Simulation summary

AlB2-type TiB2 in P6/mmm; r2SCAN, for its lowest face; surface energy 3.24 J/m2; work function 4.52 eV [lab value: work function = 4.08 eV (extrapolated to 0 K from linear high-temperature dependence)]
zincblende InSb in F$\bar{4}$3m; r2SCAN+rVV10, for its lowest face; surface energy 0.55 J/m2; ionisation energy (IE) for this crystal face 4.73 eV
trigonal Zr$_3$AsTe$_3$ in P3m1; r2SCAN+rVV10, for its lowest face; surface energy 0.19 J/m2; work function 5.10 eV
orthorhombic BaRhIn$_2$ in Cmcm; r2SCAN, for its lowest face; surface energy 0.67 J/m2; work function 2.01 eV